Calculated properties

Task: estimate the r²SCAN+rVV10 result for NaZn3GaSe5 (P2_13).
Answer: elastic shear modulus 25 GPa and Young's modulus E 64 GPa

Task: estimate the r²SCAN result for ScTi3Sn7SbO16 (P2/m).
Answer: elastic shear modulus 20 GPa and Young's modulus E 54 GPa

Task: estimate the r²SCAN result for Mg3ZnO4 (Pmn2_1).
Answer: elastic shear modulus 48 GPa and Young's modulus E 128 GPa

Q: What does r²SCAN give for ScFe2 (Fd-3m)?
A: The elastic shear modulus is 65 GPa and the Young's modulus E is 165 GPa.

Q: What does r²SCAN give for Hf2Ru5Ga2 (P-3m1)?
A: The elastic shear modulus is 89 GPa and the Young's modulus E is 235 GPa.

Task: estimate the r²SCAN result for Pb(CO3)2 (I-42d).
Answer: elastic shear modulus 6 GPa and Young's modulus E 16 GPa

Q: What does r²SCAN+rVV10 give for Na3Ba4CuTe4F4 (P-42m)?
A: The elastic shear modulus is 20 GPa and the Young's modulus E is 50 GPa.

Q: What does r²SCAN give for HfZr2C3 (Immm)?
A: The elastic shear modulus is 179 GPa and the Young's modulus E is 429 GPa.

Q: What does r²SCAN give for Pd6Hg2Sb (Cmmm)?
A: The elastic shear modulus is 38 GPa and the Young's modulus E is 104 GPa.

Task: estimate the r²SCAN+U result for orthorhombic BaCeO3 (Pnma).
Answer: elastic shear modulus 51 GPa and Young's modulus E 133 GPa

Q: What does r²SCAN give for V5Ni2Si (Pmm2)?
A: The elastic shear modulus is 111 GPa and the Young's modulus E is 283 GPa.

Task: estimate the r²SCAN result for Mn4OsPd27 (Pm-3m).
Answer: elastic shear modulus 60 GPa and Young's modulus E 162 GPa

When La2CuO4 (Cmce) is measured, the shear modulus is 62.92 GPa (ceramic, corrected to zero porosity) and the Young's modulus is 152 GPa (ceramic, corrected to zero porosity).
Task: estimate the r²SCAN+U result for T′-phase La2CuO4.
Answer: elastic shear modulus 65 GPa and Young's modulus E 169 GPa

Q: What does r²SCAN give for YIrSi (Pnma)?
A: The elastic shear modulus is 80 GPa and the Young's modulus E is 205 GPa.

Task: estimate the r²SCAN+rVV10 result for HgIn2GaSnP5 (C2221).
Answer: elastic shear modulus 37 GPa and Young's modulus E 94 GPa

Task: estimate the r²SCAN result for Sc4TaN5 (Immm).
Answer: elastic shear modulus 184 GPa and Young's modulus E 440 GPa

Q: What does DFT-LDA give for Mo4Be3B5 (P6_3/mmc)?
A: The elastic shear modulus is 216 GPa and the Young's modulus E is 520 GPa.

Q: What does r²SCAN give for Pt5Zn2AlSi7 (R3m)?
A: The elastic shear modulus is 23 GPa and the Young's modulus E is 66 GPa.

Task: estimate the r²SCAN result for BaPd2Cd2 (I4/mmm).
Answer: elastic shear modulus 18 GPa and Young's modulus E 50 GPa

Q: What does GGA-PBEsol give for RbLaO(CO3) (P-6m2)?
A: The elastic shear modulus is 33 GPa and the Young's modulus E is 85 GPa.

Q: What does r²SCAN+U give for HfV5O14 (Pca2_1)?
A: The elastic shear modulus is 35 GPa and the Young's modulus E is 87 GPa.

Q: What does r²SCAN give for SnSeS (P3m1)?
A: The elastic shear modulus is 16 GPa and the Young's modulus E is 39 GPa.

Task: estimate the r²SCAN result for Al2SnSi2O8 (P-3).
Answer: elastic shear modulus 40 GPa and Young's modulus E 106 GPa

Task: estimate the r²SCAN+rVV10 result for As4S5 (P21/m).
Answer: elastic shear modulus 9 GPa and Young's modulus E 21 GPa

Task: estimate the r²SCAN+U+rVV10 result for MnCrHfO7 (P-3).
Answer: elastic shear modulus 44 GPa and Young's modulus E 107 GPa

Q: What does r²SCAN give for SrPt3Al2 (P6/mmm)?
A: The elastic shear modulus is 75 GPa and the Young's modulus E is 192 GPa.

Task: estimate the r²SCAN+rVV10 result for Rb3(SH)2(SeH) (P2_1/c).
Answer: elastic shear modulus 6 GPa and Young's modulus E 15 GPa

Task: estimate the r²SCAN result for KHg4Ga5S12 (P1).
Answer: elastic shear modulus 18 GPa and Young's modulus E 46 GPa

Task: estimate the r²SCAN+U result for GaVO3 (P-1).
Answer: elastic shear modulus 70 GPa and Young's modulus E 185 GPa

Task: estimate the r²SCAN result for Sc2AlSi2 (P4/mbm).
Answer: elastic shear modulus 80 GPa and Young's modulus E 193 GPa

Q: What does r²SCAN give for RuTa2O6 (P42/mnm)?
A: The elastic shear modulus is 92 GPa and the Young's modulus E is 244 GPa.

Task: estimate the r²SCAN result for ZrSiAs (P4/nmm).
Answer: elastic shear modulus 80 GPa and Young's modulus E 199 GPa